{"compound": "amorphous SiO2 with 4.1 Si-CH3 per nm²", "system": "recoil ejection of Si from the surface, kick along the outward normal to the Si atom, which has 4 Si-O bonds to the surface and lies 5.60 Å below the highest atom, 1.45 nm² cell at 0 K, one trajectory after a recoil of 28.22 eV", "method": "r2SCAN molecular dynamics", "remark": "a learned potential made the glass", "E_⊥(Si) at t = 3.97 fs [eV]": 24.08, "E_⊥(Si) at t = 8.38 fs [eV]": 18.95, "E_⊥(Si) at t = 12.32 fs [eV]": 16.86, "E_⊥(Si) at t = 17.44 fs [eV]": 13.07, "E_⊥(Si) at t = 23.29 fs [eV]": 10.01, "E_⊥(Si) at t = 30.13 fs [eV]": 6.95}